{"formula": "ReSSe", "sg": "F-43m", "xc": "DFT (r2SCAN)", "hole eff. mass (directional harmonic avg.) [m0]": 0.533}
{"formula": "RbBrCl2", "sg": "R-3m", "xc": "DFT (r2SCAN)", "remark": "doubtful", "hole eff. mass (directional harmonic avg.) [m0]": 1.984}
{"formula": "Cs2PtH2", "sg": "I4/mmm", "xc": "DFT (r2SCAN)", "remark": "doubtful", "hole eff. mass (directional harmonic avg.) [m0]": 1.278}
{"formula": "ordered Mg0.25Hg0.25Cd0.5Se", "sg": "I-4", "case": "1/1 superlattice", "xc": "rSCAN", "hole eff. mass (directional harmonic avg.) [m0]": 0.269}
{"formula": "Sr2La2LiCuS2Te4", "sg": "Amm2", "case": "1 + 1 superlattice", "xc": "DFT (r2SCAN)", "hole eff. mass (directional harmonic avg.) [m0]": 0.720}
{"formula": "wurtzite-derived Mg2SbN3", "xc": "DFT (r2SCAN)", "hole eff. mass (directional harmonic avg.) [m0]": 0.547}
{"formula": "Sn2SeS", "sg": "P-1", "case": "4 + 4 superlattice", "xc": "r²SCAN+rVV10", "hole eff. mass (directional harmonic avg.) [m0]": 0.148}
{"formula": "CsRb2Au3As2", "sg": "R-3m", "xc": "OFR2", "hole eff. mass (directional harmonic avg.) [m0]": 0.620}
{"formula": "CaPbP2", "sg": "I-42d", "xc": "TASK", "hole eff. mass (directional harmonic avg.) [m0]": 0.814}
{"formula": "CsRbMg2Sb2", "sg": "P4mm", "xc": "DFT (PBEsol)", "hole eff. mass (directional harmonic avg.) [m0]": 0.473, "VRH shear modulus G [GPa]": 12.55, "Young's modulus (Voigt–Reuss–Hill average) [GPa]": 31.16, "elastic constant C11 [GPa]": 49.02, "elastic constant C12 [GPa]": 7.18, "elastic constant C13 [GPa]": 11.93}
{"formula": "ordered Ba0.5Ca0.5O2", "sg": "Cmme", "case": "2/2 superlattice", "xc": "DFT (PBEsol)", "remark": "doubtful: two programs disagree under PBEsol", "hole eff. mass (directional harmonic avg.) [m0]": 2.644}
{"formula": "MgGeSb2", "sg": "I-42d", "xc": "hybrid DFT (HSE06)", "hole eff. mass (directional harmonic avg.) [m0]": 0.140}
{"formula": "YBiO3", "sg": "P-3m1", "case": "2 + 2 superlattice", "xc": "DFT (PBEsol)", "hole eff. mass (directional harmonic avg.) [m0]": 0.921, "VRH shear modulus G [GPa]": 40.00, "Young's modulus (Voigt–Reuss–Hill average) [GPa]": 109.5, "elastic constant C11 [GPa]": 213.2, "elastic constant C12 [GPa]": 138.5, "elastic constant C13 [GPa]": 102.2}
{"formula": "CdSiAsP", "sg": "P-4", "case": "2/2 superlattice", "xc": "hybrid DFT (HSE06)", "hole eff. mass (directional harmonic avg.) [m0]": 0.254}
{"formula": "ordered Hf0.5Zr0.5O2", "sg": "Pm", "case": "1/1 superlattice", "xc": "HLE17", "remark": "doubtful", "hole eff. mass (directional harmonic avg.) [m0]": 2.837}
{"formula": "Ba3STeSe", "sg": "P2/c", "case": "2/2 superlattice", "xc": "WC", "hole eff. mass (directional harmonic avg.) [m0]": 0.415}
{"formula": "LiTaFeSn", "sg": "F-43m", "xc": "HLE16", "hole eff. mass (directional harmonic avg.) [m0]": 1.103}
{"formula": "SnPbO2", "sg": "Pmn2_1", "case": "2/2 superlattice", "xc": "hybrid DFT (HSE06)", "remark": "doubtful", "hole eff. mass (directional harmonic avg.) [m0]": 1.087}
{"formula": "TlAgS", "sg": "P4/nmm", "xc": "DFT (PBEsol)", "hole eff. mass (directional harmonic avg.) [m0]": 0.628, "median energy of optical transitions [eV]": 2.551, "VRH shear modulus G [GPa]": 4.99, "Young's modulus (Voigt–Reuss–Hill average) [GPa]": 14.33, "elastic constant C11 [GPa]": 57.70, "elastic constant C12 [GPa]": 26.57}
{"formula": "SrPbH2O2ClBr", "sg": "P3m1", "case": "1/1 superlattice", "xc": "DFT (r2SCAN)", "hole eff. mass (directional harmonic avg.) [m0]": 1.852, "median energy of optical transitions [eV]": 8.072}
{"formula": "LiAuSe", "sg": "Cmcm", "xc": "rSCAN", "hole eff. mass (directional harmonic avg.) [m0]": 0.458}
{"formula": "RbNdS2", "sg": "R-3m", "xc": "PBEsol+SOC", "remark": "doubtful", "hole eff. mass (directional harmonic avg.) [m0]": 4.540}
{"formula": "SrLi2O2", "sg": "I4_1/amd", "xc": "rSCAN", "hole eff. mass (directional harmonic avg.) [m0]": 1.689}
{"formula": "CuCNSe", "sg": "R3m", "xc": "DFT-LDA", "hole eff. mass (directional harmonic avg.) [m0]": 0.503}
{"formula": "Ba2ZrTiO6", "sg": "P4mm", "case": "2 + 2 superlattice", "xc": "DFT (r2SCAN)", "remark": "doubtful", "hole eff. mass (directional harmonic avg.) [m0]": 1.544}
{"formula": "ordered Sc0.5In0.5N", "sg": "Cmmm", "case": "1/1 superlattice", "xc": "GAM", "remark": "doubtful", "hole eff. mass (directional harmonic avg.) [m0]": 2.060}
{"formula": "LiBaCaCuO4", "sg": "Pmmm", "case": "1/1 superlattice", "xc": "DFT (PBEsol)", "hole eff. mass (directional harmonic avg.) [m0]": 0.976}
{"formula": "ordered Cs0.5Rb0.5ZnP", "sg": "P-3m1", "xc": "SCAN+rVV10", "hole eff. mass (directional harmonic avg.) [m0]": 0.210}
{"formula": "ordered Al0.5Ga0.5N", "sg": "P3m1", "case": "2/2 superlattice", "xc": "DFT-LDA", "hole eff. mass (directional harmonic avg.) [m0]": 0.657}
{"formula": "Sr2MnZnO2Se2", "sg": "P3m1", "xc": "DFT (r2SCAN)", "hole eff. mass (directional harmonic avg.) [m0]": 0.543, "maximum atom-resolved spin moment [Bohr magnetons]": 4.362, "median energy of optical transitions [eV]": 6.613}
{"formula": "MgSiAsP", "sg": "P-4", "case": "2 + 2 superlattice", "xc": "hybrid DFT (HSE06)", "hole eff. mass (directional harmonic avg.) [m0]": 0.311}
{"formula": "CdZn5Se6", "sg": "R3", "xc": "DFT-LDA", "hole eff. mass (directional harmonic avg.) [m0]": 0.236}